Calculated properties

According to r²SCAN+rVV10, CeRh3 (Pm-3m, #221) has an E_coh of 6.10 eV/atom.